NbFePtPd (I-4m2) | r2SCAN | density 12.55 g/cm³ | avg. NN distance r$_{NN}$ 2.734 Å | a 3.866 Å | c lattice constant 7.975 Å | ⟨d$_{NN}$⟩ (Nb site, 12-fold coordination) 2.762 Å
GaAlP2 (C2/m), at 0.5 GPa | r2SCAN (remark: doubtful) | relative permittivity ε$_r$ (electronic contribution, averaged over directions) 10.29 | n$_{avg}$ (long-wavelength limit, mean over directions) 3.208
Li$_2$TiSe$_3$ (Imm2) | optB88-vdW | formation energy -1.2 eV atom⁻¹
Ba4SbI2Cl3 (Cm) | PET-OMat-S (machine-learned potential) | Voigt–Reuss–Hill shear modulus 5.95 GPa | Young's modulus (Voigt–Reuss–Hill average) 15.53 GPa | Γ-point frequency of the computational cell's topmost phonon branch 146.0 cm⁻¹ | Hill-averaged Poisson ratio 0.306 | aggregate compressional wave velocity V$_P$ 2.381 km/s | transverse elastic wave velocity in the polycrystal 1.259 km/s
Li2AgBiF6 (R3) | DD-RSH-CAM+SOC | calculated band gap E$_g$ 7.5 eV
RbAuS$_2$O$_8$ (P$\bar{1}$) | LDA | formation energy -1.6 eV atom⁻¹
Au$_4$Cu$_3$ (I4/mmm) | r2SCAN | softest optical mode frequency at q = 0 (negative if unstable) 44.75 cm⁻¹
MnFe2Ni (I4/mmm) | PBEsol (remark: doubtful) | volume per atom 11 Å³ per atom